First-principles data

bulk InN (P63mc) in which selenium occupies 6.25% of the nitrogen positions (impurity density 2.0×10²¹ cm⁻³) (regularly spaced neutral dopants, constrained to the pristine r2SCAN cell, no SO coupling) was studied in HSE06 on r2SCAN geometries (remark: not checked against measurements), where its free-electron-to-donor ratio n/N_D equals 1 and its calculated bandgap of the undoped material equals 0.668 eV.

Within LAK on r2SCAN geometries, the P42/mnm phase of SnO2 in which phosphorus substitutes for 2.08% of the tin atoms (5.7×10²⁰ dopants per cm³) (regularly spaced neutral dopants, constrained to the pristine r2SCAN cell, no SO coupling) (remark: not checked against measurements) is found to have a free-electron-to-donor ratio n/N_D of 1.